{"formula": "InGaZnO4 in a low-density amorphous state at 5.24 g/cm³", "case": "In atom (bonded to 6 O; 3.36 Å from the defect) (the lower in coupling of 2 such) at an O vacancy holding two H (charge 0; as two H on metals; the missing O was bonded to 2 Ga and 1 Zn; nearest metals Ga at 1.9 Å, Zn at 2.1 Å, Ga at 2.2 Å, In at 3.4 Å and Ga at 3.7 Å)", "xc": "HSE06 on r2SCAN geometries", "remark": "such values missed their lab check, which had only other elements; a learned potential made the glass", "¹¹⁵In quadrupolar coupling constant C_Q [MHz]": -288}